{"compound": "Cd₂(SeO₄)(OH)₂", "space_group": "C2/c, #15", "method": "r2SCAN meta-GGA", "electron density of states mass [m_e]": 0.38, "effective density of conduction states at 300 K [per cm³]": 5.8e+18, "distance to the next conduction band [eV]": 2.57, "hole mass [m_e]": 1.9, "hole density of states mass [m_e]": 2.9, "effective density of valence states at 300 K [per cm³]": 1.2e+20}
{"compound": "Ag₃MgF₆", "space_group": "P2₁/c, #14", "method": "HSE06 hybrid DFT", "sizes of the largest moments within atomic spheres (Ag) [μB]": 0.63}
{"compound": "KCd₄V₃O₁₂", "space_group": "Cc, #9", "method": "r2SCAN meta-GGA", "elastic constant (C44) [GPa]": 18.3, "elastic constant (C55) [GPa]": 37.5, "elastic constant (C66) [GPa]": 8.8, "elastic constant (C15) [GPa]": 6.7, "elastic constant (C25) [GPa]": 5.9, "elastic constant (C35) [GPa]": -6.9}
{"compound": "Na3Ce2InS6", "space_group": "C2/m", "method": "r2SCAN meta-GGA", "electron density of states mass [m_e]": 1.4, "effective density of conduction states at 300 K [per cm³]": 4.2e+19, "distance to the next conduction band of its spin [eV]": 0.67, "hole density of states mass [m_e]": 37, "effective density of valence states at 300 K [per cm³]": 5.7e+21, "distance to the next valence band of its spin [eV]": 2.07}
{"compound": "Bi₂TeI", "space_group": "R3̄m, #166", "method": "r2SCAN+rVV10", "mean Bader basin volume (Bi) [Å³]": 33.0, "mean Bader basin volume (Te) [Å³]": 42.0, "mean Bader basin volume (I) [Å³]": 44.6}
{"compound": "Ca₃La₃Ge₄", "space_group": "Amm2, #38", "method": "r2SCAN meta-GGA", "unscreened plasma energy of free electrons [eV]": 1.58, "least unscreened plasma energy over polarisations [eV]": 0.97, "lowest plasmon [eV]": 12.95, "sunlight absorbed by an opaque piece [%]": 54, "daylight through a 10 nm film [%]": 26, "width of hyperbolic range [eV]": 0.00}
{"compound": "Sc₃IrSi₃", "space_group": "C2/m, #12", "method": "r2SCAN meta-GGA", "mean Bader charge (Sc) [e]": 1.52, "mean Bader charge (Ir) [e]": -2.12, "mean Bader charge (Si) [e]": -0.82}
{"compound": "La6In5Sn", "space_group": "Cmmm", "method": "r2SCAN meta-GGA", "elastic constant (C44) [GPa]": 32.2, "elastic constant (C55) [GPa]": 33.1, "elastic constant (C66) [GPa]": 3.4}
{"compound": "ordered W₀.₇₅Mo₀.₂₅", "space_group": "Immm, #71", "method": "r2SCAN meta-GGA", "shear modulus [GPa]": 153, "Young's modulus [GPa]": 393, "Poisson ratio": 0.29, "density [g/cm³]": 17, "hydrostatic bulk modulus [GPa]": 309, "universal anisotropy index": 0.05}
{"compound": "C₂H₅ClN₄", "space_group": "P2₁/c, #14", "method": "r2SCAN+rVV10", "mean Bader charge (C) [e]": 1.09, "mean Bader charge (H) [e]": 0.38, "mean Bader charge (N) [e]": -0.83, "mean Bader charge (Cl) [e]": -0.77}
{"compound": "Zr₂Pd₄Au₃", "space_group": "C2/m, #12", "method": "r2SCAN meta-GGA", "colour CIELAB (L*)": 77, "colour CIELAB (a*)": -3, "colour CIELAB (b*)": 2, "colour CIELAB (C*)": 3}
{"compound": "LaCoGeSi", "space_group": "P2₁/m, #11", "method": "r2SCAN meta-GGA", "quadrupole coupling size (Co) [MHz]": 40.4, "highest NQR line (Co) [MHz]": 7.93, "field gradient Vzz (Ge) [×10²¹ V/m²]": -10.4, "field gradient's asymmetry (Ge)": 0.54, "quadrupole coupling size (Ge) [MHz]": 49.1, "highest NQR line (Ge) [MHz]": 7.99}
{"compound": "CsTl₂MgF₅", "space_group": "Immm, #71", "method": "r2SCAN meta-GGA", "volume [Å³/atom]": 18.9}
{"compound": "Ba₄As₂S", "space_group": "I4̄2d, #122", "method": "r2SCAN+rVV10", "mean electron effective mass [m_e]": 0.64}
{"compound": "wurtsalt ZnZrN2", "space_group": "P3m1", "method": "r2SCAN meta-GGA", "bulk over shear modulus": 2.17, "longitudinal sound speed [km/s]": 7.06, "transverse sound speed [km/s]": 3.77, "mean sound speed [km/s]": 4.22, "Debye temperature [K]": 544, "minimum lattice thermal conductivity [W/(m K)]": 1.5}
{"compound": "ordered Cs₀.₅Li₀.₅AgBr₂", "space_group": "I222, #23", "method": "r2SCAN+rVV10 shifted to the HSE06 gap", "refractive index at 589 nm (along a)": 1.96, "refractive index at 589 nm (along b)": 1.93, "refractive index at 589 nm (along c)": 1.86}